{"compound": "substitutional P on an Si site at the coincidence interface between Pnma NiSi(010) and Ta-terminated WC-type TaN(0001)", "system": "one solute atom per 1.42 nm², matched at 5:19 surface cells, rotated by 7.4°, TaN strained by 3.5% and -3%", "method": "r2SCAN", "remark": "not checked against measurements; an idealized interface, with no sites tried inside the TaN; the host has moments that may be an artifact; the conductor would break within itself first", "EFS^seg, bulk NiSi substitutional site to NiSi fracture surface (negative if bound) [eV]": -1.09}